DFT results

We ran r²SCAN on ScAsS in P4/nmm and found that its CIE L* is 75, its a* value is -3, its b* coordinate in CIELAB colour space is 6 and its C* is 7.

When PdAg2Zn in P4/mmm is calculated with r²SCAN, the ρλ figure of merit along the worst transport axis is 20.2 ×10⁻¹⁶ Ω m².

When Pb5Bi17O23(PO4)5 in Cm is calculated with r2SCAN + spin-orbit coupling, the energy separation of the spin-split valence bands is 13 meV, the spin-orbit-induced spin splitting in the conduction band is 6 meV and the CB spin-splitting coefficient α is 0.21 eV Å.

When C14H22Cl4N2NiO10 in P-1 is calculated with r2SCAN+rVV10, the C 2p orbital occupancy per atom is 2.5, the C 2p-band center vs. VBM (occupied states) is -5.69 eV, the O 2p orbital occupancy per atom is 4.8, the O 2p-band center vs. VBM (occupied states) is -4.11 eV, the Cl 3p orbital occupancy per atom is 5.0 and the Cl 3p-band center vs. VBM (occupied states) is -3.74 eV.

We ran r²SCAN on Al$_{2}$Zn$_{3}$Sr in P6/mmm and found that its N_4d(E$_{F}$) of Sr in states/(eV·Sr atom) is 0.42, its N_3d(E$_{F}$) of Zn in states/(eV·Zn atom) is 0.011 and its N_3p(E$_{F}$) of Al in states/(eV·Al atom) is 0.26.

We ran r2SCAN+rVV10 on TaTeCl$_{9}$ in P$\bar{1}$ and found that its E above hull is 0.0 meV per atom, its crystal binding energy relative to isolated atoms is 3.33 eV/atom, its density is 3.49 g/cm^3 and its heat of formation with spin-orbit effects included is -1.266 eV/atom.

When Sr$_{2}$GeO$_{4}$ in Pnma is calculated with r2SCAN shifted to the HSE06 gap, the E$_{onset}$ (direct absorption, α = 1/μm) is 5.62 eV, the computed offset of the absorption onset above the band gap is 0.07 eV, the E$_{onset}$ (direct absorption, α = 10/μm) is 6.44 eV, the direct absorption coefficient at 589 nm is 0.00 per μm and the theoretical maximum power conversion efficiency of a 0.5 μm thick solar cell from direct absorption is 0.0 %.

We ran r²SCAN on NbO$_{2}$F in Ima2 and found that its E above hull is 37 meV per atom, its crystal binding energy relative to isolated atoms is 6.31 eV/atom and its density is 3.99 g/cm^3. As measured, NbO2F (Pm-3m) has a density of 4 g/cm³.

When YLiFr$_{2}$I$_{6}$ in Fm$\bar{3}$m is calculated with r2SCAN + spin-orbit coupling, the energy separation of the spin-split valence bands is 0.00 meV, the α (VB spin splitting) is 0.00 eV Å, the split-off gap in the conduction band is 0.058 eV, the spin-orbit-induced spin splitting in the conduction band is 0.00 meV and the CB spin-splitting coefficient α is 0.00 eV Å.

When ThAs2 in P4/nmm is calculated with r²SCAN, the density of states at the Fermi level is 0.30 per eV per atom.

When the 193Ir Mössbauer spectrum of CuIr$_{2}$Y$_{2}$ in C2/c is calculated with r²SCAN, the iridium isomer shift referenced to metallic iridium is 1.74 mm/s.

When C$_{11}$H$_{13}$ClN$_{2}$O in P$\bar{1}$ is calculated with r2SCAN+rVV10, the bulk modulus K is 15 GPa.

When CrCu$_{2}$O$_{4}$ in I4$_{1}$/amd is calculated with r2SCAN+U, the Cr–O nearest-neighbor distance is 1.77 angstrom and the Cu–O nearest-neighbor distance is 1.96 angstrom.

We ran r²SCAN on InCu$_{4}$Gd in F$\bar{4}$3m and found that its formation enthalpy is -0.28 eV/atom.

When HfTe$_{3}$ in Cmcm is calculated with r2SCAN+rVV10, the real permittivity ε′ at 633 nm is 2.8 and the imaginary permittivity ε″ at 633 nm is 7.7.

We ran r2SCAN+rVV10 on Ba2Te2S5 in P-1 and found that its shear modulus G is 10.4 GPa, its Young's modulus of elasticity is 27.6 GPa, its Poisson's ratio ν is 0.33, its density is 4.23 g/cm^3, its bulk modulus under hydrostatic loading is 22.8 GPa and its universal anisotropy index (5G_V/G$_{R}$ + K$_{V}$/K$_{R}$ − 6) is 5.3.

We ran r²SCAN on Sc4HfAl3 in P4/mmm and found that its width of the energy range where the principal components of Re ε differ in sign is 0.00 eV and its ⟨ε$_{2}$^inter⟩ (800–2500 nm) is 32.

We ran r²SCAN on Ni$_{4}$TiGe in C2/m and found that its absorption cross section per unit volume of a small sphere in water from 400 to 700 nm is 10 μm²/μm³ and its absorption cross section per unit volume of a small sphere in water from 700 to 1350 nm is 5.3 μm²/μm³.

We ran r²SCAN on YPt4In in F-43m and found that its main component V$_{zz}$ of the EFG tensor at Y is 0.00 ×10²¹ V/m² and its main component V$_{zz}$ of the EFG tensor at In is 0.00 ×10²¹ V/m².

When Au$_{3}$Mg$_{2}$Ca in P4/mmm is calculated with r²SCAN, the bulk modulus K is 77 GPa.

We ran r2SCAN+rVV10 on TlAgReCl6 in P-31c and found that its hole eff. mass (ab plane) is 3.7 m₀ and its m*$_{h}$,∥c is 3.0 m₀.

When Hg(ClO$_{4}$)$_{2}$·6H$_{2}$O in P$\bar{3}$m1 is calculated with r2SCAN+rVV10, the O 2p orbital occupancy per atom is 4.8 and the O 2p-band center vs. VBM (occupied states) is -3.18 eV.

We ran r²SCAN on monoclinic Bi2AlS4Br in C2/m and found that its band gap E$_{g}$ neglecting spin-orbit coupling (r2SCAN) is 2.18 eV.

We ran r²SCAN on MoCaSr$_{2}$O$_{6}$ in C2/m and found that its mean Bader charge on strontium atoms is 1.64 e, its mean Bader charge on calcium atoms is 1.56 e, its mean Bader charge on molybdenum atoms is 2.89 e and its mean Bader charge on oxygen atoms is -1.29 e.